Simulation summary

Calculations on CuZn4As3 (P-6m2) with vdW-DF-cx yield an average DOS within approximately ±0.2 eV of the Fermi level of 0.294 states/eV per atom.

With DFT-LDA, we obtain for HfRhGe (P-62m) an average DOS within approximately ±0.2 eV of the Fermi level of 0.664 states/eV per atom.

Calculations on trigonal HgMnTe2 (P-3m1) (on the lattice of CdMnTe2) with DFT-LDA yield an average DOS within approximately ±0.2 eV of the Fermi level of 0.613 states/eV per atom, an average Fermi velocity of 4.894 10⁵ m/s, a spin polarization near E_F of 16.45 % and a maximum spin magnetic moment on a single atom of 4.094 μB.

Calculations on fluorite-type cobalt disilicide (Fm-3m) with r²SCAN yield an average DOS within approximately ±0.2 eV of the Fermi level of 0.321 states/eV per atom and an average Fermi velocity of 7.895 10⁵ m/s.

Calculations on monoclinic OsIrS4 (P2/m) with GGA-PBE yield an average DOS within approximately ±0.2 eV of the Fermi level of 0.888 states/eV per atom.

Calculations on simple cubic bismuth with r2SCAN+D4 yield an average DOS within approximately ±0.2 eV of the Fermi level of 0.528 states/eV per atom, an average Fermi velocity of 17.78 10⁵ m/s, a Hill shear modulus of 20.51 GPa, a Young's modulus E in the Hill approximation of 54.51 GPa, a stiffness matrix element C11 of 136.4 GPa and a stiffness matrix element C12 of 11.36 GPa. When Bi (R-3m) is measured, the shear modulus is 12 GPa (cast) and the Young's modulus is 31.9 GPa (293 K).

With PBE+rVV10L, we obtain for tetragonal Li2MnCoP2 (P-4m2) an average DOS within approximately ±0.2 eV of the Fermi level of 0.552 states/eV per atom.

Calculations on orthorhombic FeGeSi (Ima2) (+1.8% shear strain between [001] and [100]) with GGA-PBE yield an average DOS within approximately ±0.2 eV of the Fermi level of 0.442 states/eV per atom, a spin polarization near E_F of -25.70 %, a maximum spin magnetic moment on a single atom of 1.129 μB, a ΔE vs. the undeformed cell of 0.930 meV/atom and a shear stress of 1.255 GPa.

Calculations on Co2PtNi (C2/m) (+2.4% biaxial strain in the (001) plane) with GGA-PBE yield an average DOS within approximately ±0.2 eV of the Fermi level of 1.116 states/eV per atom, an average Fermi velocity of 2.991 10⁵ m/s, a spin polarization near E_F of -67.39 % and a maximum spin magnetic moment on a single atom of 1.844 μB.

Calculations on CrTi3HfN5 (I4mm) with r²SCAN yield an average DOS within approximately ±0.2 eV of the Fermi level of 0.351 states/eV per atom, a spin polarization near E_F of -8.30 % and a maximum spin magnetic moment on a single atom of 2.259 μB.

Calculations on hexagonal Ti3Co3GeSi2 (P-62m) (+1.6% biaxial strain in the (0001) plane) with PW91 yield an average DOS within approximately ±0.2 eV of the Fermi level of 0.870 states/eV per atom.

Calculations on tetragonal TaSbSe5 (I4mm) with SCAN yield an average DOS within approximately ±0.2 eV of the Fermi level of 0.420 states/eV per atom.

With PBEsol+D3(BJ), we obtain for ZnSiAs2 (R3m) an average DOS within approximately ±0.2 eV of the Fermi level of 0.158 states/eV per atom and an average Fermi velocity of 4.287 10⁵ m/s.

With GGA-PBEsol, we obtain for trigonal WTaN2 (P-3m1) an average DOS within approximately ±0.2 eV of the Fermi level of 0.405 states/eV per atom and an average Fermi velocity of 6.040 10⁵ m/s.

Calculations on hexagonal PdPt2 (P63/mmc) (on the lattice of PdNi2) with GGA-PBE yield an average DOS within approximately ±0.2 eV of the Fermi level of 1.539 states/eV per atom.

With GGA-PBE, we obtain for hexagonal AgTe (P63/mmc) an average DOS within approximately ±0.2 eV of the Fermi level of 0.625 states/eV per atom, an average Fermi velocity of 6.103 10⁵ m/s and an energy per atom referenced to the Pnma structure of 44.77 meV/atom.